| compound | symmetry | method | remark | mixing energy relative to MnFeAl2 and MnNiAl2 in the P4/mmm structure [meV/atom] |
|---|---|---|---|---|
| orthorhombic Mn-Fe-Ni-Al compound Mn3Fe2NiAl6 | Cmmm, No. 65 | DFT-LDA | doubtful: it includes the strain energy of another functional's geometry | -16.74 |